Simulation summary

formula, case, theory, remark, "log10 of the net turnover frequency in s⁻¹ at 150 °C, neglecting competing reactions", "log10 of the net turnover frequency in s⁻¹ at 250 °C, neglecting competing reactions", "log10 of the net turnover frequency in s⁻¹ at 350 °C, neglecting competing reactions", "log10 of the net turnover frequency in s⁻¹ at 450 °C, neglecting competing reactions"
pristine Ru(0001), "reaction benzaldehyde → C7H5O* + H* (by C-H scission), 1.01 nm² cell, gas at 10 Pa", transition-state theory on optB88-vdW//r2SCAN+rVV10, r2SCAN+rVV10 missed its lab check on sticking probabilities; assumes that the H is carried off, 4.4, 4.3, 4.3, 4.3
amorphous SiO2 surface with an OH density of 4.1 nm⁻², "reaction OH* + OctSH → C8H17S* + H2O (OctSH = 1-octanethiol), 2.90 nm² cell, gas at 10 Pa", transition-state theory on HSE06-D3(BJ)//r2SCAN+rVV10, r2SCAN+rVV10 missed its lab check on sticking probabilities; one patch of a glass that a learned potential made; the slab has a lower form, -11.1, -9.6, -8.6, -7.8
"β-Si3N4(0001) with 6.0 OH and 6.0 NH per nm², carrying the product of O-H* + Ru(tmm)(CO)3 → O-Ru(CO)3(tmm·H)*", "reaction Ru(CO)3(tmm·H)* + H2 → RuH(CO)3* + tmm·H2, 1.50 nm² cell, gas at 10 Pa", transition-state theory on optB88-vdW//r2SCAN+rVV10, not checked against measurements; the slab has a lower form; with estimated vibrations, -11.3, -8.6, -6.8, -5.4
bare W(110), "reaction ZrCp(NMe2)3 → C11H22N3Zr* + H* (by C-H scission; ZrCp(NMe2)3 = (cyclopentadienyl)tris(dimethylamido)zirconium), 1.13 nm² cell, gas at 10 Pa", transition-state theory on r2SCAN+rVV10, this method missed its lab check on sticking probabilities; assumes that the H is carried off; crowded by its periodic images; the adsorbed molecule has a nearly broken bond, 1.5, 3.3, 4.0, 4.0